crystal	case	method	remark	mean length of the stretching bonds [Å]
amorphous SiO2 with 4.1 OH per nm²	band of the O-H stretch of hydrogen-bonded OH bonded to Si (the 3rd highest in wavenumber of 3 such; one mode per cell) at the reacting site before the step O-H* + O-Hf(C5H5)(NMe2)2* → (O)2Hf(C5H5)(NMe2)* + HNMe2 (earlier: HfCp(NMe2)3 binds at O-H and loses NMe2 as HNMe2), 1.5 nm² cell	PBEsol	one small patch, and a learned potential made the glass	1.024
(110)-oriented silicon with hydrogen surface termination outside the reaction site	band of the Si-Cl stretch of Cl bonded to Si (one mode per cell) at the reacting site before the step SiH2Cl* → SiH* + HCl(g) (at two bonded surface atoms (Si-SiH2Cl and Si-H)), A_cell = 1.3 nm²	PBEsol	-	2.073